DFT results

[HSE06 ΔSCF on r2SCAN+rVV10 geometries] fluorinated (-111) surface of monoclinic HfO2 with 18.3 F atoms per nm², C atom (bonded to H and 2 C; one of 3 alike) of intact adsorbed MgCp2, areal coverage of 0.76 per square nanometer (remark: its lab check passed, but had no case like this; the surface is metastable, as it has a lower form; partly dissociated, with a bond stretched by over 18%; a bond of the surface opens; less sure, as electrons probably drifted into a level that the hole pulls down): core-level C 1s binding energy (from the vacuum level of the adsorbate-free surface, calibrated to one measured line) = 291.19 eV
[HSE06 ΔSCF on r2SCAN+rVV10 geometries] hydroxylated w-ZnO(0001) with a bridging OH coverage of 5.6 nm⁻², C atom (bonded to H and 2 O, and to O of the surface) of intact adsorbed HCOOH, areal coverage of 0.92 per square nanometer (remark: the slab has an unscreened polarization field; the slab's own field lowers the top's lines by roughly 0.2 eV against the substrate's; at best metastable, as a reacted form is lower; a bond of the surface opens): core-level C 1s binding energy (from the vacuum level of the adsorbate-free surface, calibrated to one measured line) = 292.51 eV
[r2SCAN ΔSCF on r2SCAN+rVV10 geometries] Si(100)-(2×1):F with F–Si–Si–F dimers, C atom (bonded to 3 H and N; one of 8 alike) of intact adsorbed Ti(NMe2)4, areal coverage of 0.85 per square nanometer (remark: its lab check passed, but had no case like this; partly dissociated, with a bond stretched by over 18%; at best metastable, as a reacted form is lower): core-level C 1s binding energy (from the vacuum level of the adsorbate-free surface, calibrated to one measured line) = 291.79 eV
[HSE06 ΔSCF on r2SCAN+rVV10 geometries] hydroxylated α-Al2O3(0001) termination with 15.3 μ-OH/nm², C atom (in C9H24N3Zr; bonded to 3 H and C; one of 3 alike) of the adsorbed product of the step O-H* + Zr(NEtMe)4 → O-Zr(NEtMe)3* + HNEtMe, areal coverage of 0.73 per square nanometer (remark: its lab check passed, but had no case like this; the product may have lower forms): core-level C 1s binding energy (from the vacuum level of the adsorbate-free surface, calibrated to one measured line) = 288.74 eV
[r2SCAN ΔSCF on r2SCAN+rVV10 geometries] clean β-Si3N4(0001) slab, C atom (in C4H10AlO; bonded to H, O and 2 C) of the adsorbed product of the step AlMe2(OiPr) → AlMe(OiPr)* + Me*, areal coverage of 0.67 per square nanometer (remark: its lab check passed, but had no case like this; the surface is metastable, as it has a lower form; the product may have lower forms): core-level C 1s binding energy (from the vacuum level of the adsorbate-free surface, calibrated to one measured line) = 292.52 eV
[HSE06 ΔSCF on r2SCAN+rVV10 geometries] a-SiO2 (4.1 F/nm²), C atom (bonded to 3 H and C; one of 4 alike) of intact adsorbed Hf(NEtMe)4, areal coverage of 0.69 per square nanometer (remark: its lab check passed, but had no case like this; one small patch, and a learned potential made the glass; the surface is metastable, as it has a lower form): core-level C 1s binding energy (from the vacuum level of the adsorbate-free surface, calibrated to one measured line) = 290.58 eV
[PBEsol ΔSCF on r2SCAN+rVV10 geometries] anatase TiO2(001) hydroxylated to 4.7 terminal OH groups/nm², C atom (in CH3O; bonded to 3 H and O) of the adsorbed product of the step OH* + MeOH → OMe* + H2O, areal coverage of 0.78 per square nanometer (remark: the real surface's full reconstruction is left out; the product may have lower forms): core-level C 1s binding energy (from the vacuum level of the adsorbate-free surface, calibrated to one measured line) = 291.57 eV
[PBEsol ΔSCF on r2SCAN+rVV10 geometries] pristine AlN (10-10) facet, C atom (bonded to H, 2 C and N; one of 2 alike) of intact adsorbed SiH3(NiPr2), areal coverage of 1.08 per square nanometer (remark: its lab check passed, but had no case like this; at best metastable, as a reacted form is lower): core-level C 1s binding energy (from the vacuum level of the adsorbate-free surface, calibrated to one measured line) = 291.40 eV